Computed values

Formula  Space group  Theory  Result
trigonal CaLaN  P3m1  r2SCAN+rVV10  number of electrons in occupied 5d states per La atom 1.9; E<sub>F</sub>-referenced center of mass of the occupied La 5d partial DOS -2.54 eV; number of electrons in occupied 4f states per La atom 0.2; E<sub>F</sub>-referenced center of mass of the occupied La 4f partial DOS -2.67 eV; number of electrons in occupied 2p states per N atom 4.2; E<sub>F</sub>-referenced center of mass of the occupied N 2p partial DOS -3.51 eV
tetragonal Ca<sub>2</sub>AuGa<sub>7</sub>  P4mm  r2SCAN  hyperbolic window width 0.00 eV; average imaginary part of the interband relative permittivity (800–2500 nm) 25
monoclinic SrCa<sub>2</sub>MnBr<sub>8</sub>  P2/m  HSE06  max. abs. magnetic moment per Mn atom (within atomic spheres) 4.58 Bohr magnetons
trigonal Ba<sub>2</sub>InSn<sub>6</sub>  P-3m1  r2SCAN  N(E<sub>F</sub>) including spin-orbit coupling 0.40 per eV per atom
orthorhombic HfTi<sub>2</sub>C  Cmmm  r2SCAN  density of electronic states at ε<sub>F</sub> 0.72 per eV per atom
monoclinic Cs(NH<sub>3</sub>)OH  P2<sub>1</sub>/c  r2SCAN+rVV10  shear modulus μ 12.5 GPa; Young's modulus 32.2 GPa; Poisson's coefficient ν 0.28; crystal density 3.52 g/cm³; K 24.7 GPa; universal anisotropy index A^U 0.24
monoclinic NiRh<sub>6</sub>Cu  C2/m  r2SCAN  stiffness coefficient c<sub>44</sub> 159 GPa; stiffness coefficient c<sub>55</sub> 112 GPa; stiffness coefficient c<sub>66</sub> 159 GPa; stiffness coefficient c<sub>15</sub> -30.1 GPa; stiffness coefficient c<sub>25</sub> -3.4 GPa; stiffness coefficient c<sub>35</sub> 35.4 GPa
2H-BaNiO3  P63/mmc  r2SCAN+U  Ni quadrupolar coupling constant C<sub>Q</sub> (absolute value) 5.83 MHz; maximum nickel nuclear quadrupole resonance (NQR) frequency 2.92 MHz; V<sub>zz</sub>(O) -13.4 ×10²¹ V/m²; O-site field-gradient asymmetry parameter 0.06; O quadrupolar coupling constant C<sub>Q</sub> (absolute value) 8.30 MHz; maximum oxygen nuclear quadrupole resonance (NQR) frequency 2.49 MHz
orthorhombic La<sub>6</sub>AgAl<sub>5</sub>  Cmmm  r2SCAN  mean atomic volume 28.0 Å3/atom
NbRhPtCu  I-4m2  r2SCAN  Re ε<sub>r</sub> at 633 nm wavelength 10; optical dielectric constant (imaginary part, 633 nm) 28
CaY2P  R-3m  r2SCAN+rVV10  volume-normalised absorption cross-section of a small spherical particle in water over 400–700 nm 27 μm²/μm³; volume-normalised absorption cross-section of a small spherical particle in water over 700–1350 nm 11 μm²/μm³
hexagonal Hf<sub>3</sub>Se<sub>4</sub>  P6<sub>3</sub>/m  r2SCAN  Re ε<sub>r</sub> at 633 nm wavelength 0.46; optical dielectric constant (imaginary part, 633 nm) 5.7